Simulation summary

When interstitial H near the SiO₂/Si₀.₅Ge₀.₅(001) interface, with Si₀.₅Ge₀.₅ strained to match Si (8.6 Å from interface 1 on the Si₀.₅Ge₀.₅ side, q = +1: bonded to 1 Ge and 1 Si, q = -1: bonded to 1 Si) is calculated with HISS (remark: one site in one model; a metastable level in HSE06; includes a wider rearrangement of the stack; the same calculation in HSE06 missed its lab check), the transition level above valence band of Si0.5Ge0.5 (+1/0) is 0.78 eV and the transition level above valence band of Si0.5Ge0.5 (0/-1) is 0.20 eV.